First-principles data

intermetallic LaAu₃Al₄ in P4/mmm | r²SCAN | magnetic moment per atom 0.00 μB per atom
CdAlSbTe in R3m | HSEsol | magnetic moment per atom 0.00 μB per atom
GaAl₁₆As₁₅S₄₈ in Cm | optB86b-vdW | magnetic moment per atom 0.00 μB per atom
Co₄Ga₃Ge (cobalt gallium germanide) in R3 | r²SCAN | magnetic moment per atom 0.40 μB per atom
Ho₅V₂O₁₂ (holmium vanadium oxide) in C2/m | r2SCAN+rVV10 (remark: 4f moments left out; the magnetic order is undecided) | magnetic moment per atom 0.05 μB per atom
MgCd₂Te₂S in Imm2 | r2SCAN+rVV10 | magnetic moment per atom 0.00 μB per atom
ScZr₃C₂ON in Pm | r²SCAN | magnetic moment per atom 0.00 μB per atom
Ag₁₆Be₇PdGe₈S₃₂ in C2 | r²SCAN | magnetic moment per atom 0.00 μB per atom
intermetallic Sr₂AgZn₇ in Amm2 | r2SCAN+rVV10 | magnetic moment per atom 0.00 μB per atom
V₃GeC in Cmcm | r2SCAN+rVV10 | magnetic moment per atom 0.00 μB per atom
In₂V₂O₇ (indium vanadium oxide) in C2/m | r²SCAN | magnetic moment per atom 0.00 μB per atom
Zr₂TiO₆ (zirconium titanium oxide) in P4₂/mnm | r2SCAN+rVV10 | magnetic moment per atom 0.00 μB per atom
Cu₂IrO₆ (copper iridium oxide) in Pnnm | r²SCAN | magnetic moment per atom 0.00 μB per atom
NaCdAsO₄ in Pnma | r²SCAN | magnetic moment per atom 0.00 μB per atom
Cu₂NiO₂ (copper nickel oxide) in C2/c | r²SCAN | magnetic moment per atom 0.00 μB per atom
TiMo2AlC2 in P63/mmc | r²SCAN | magnetic moment per atom 0.00 μB per atom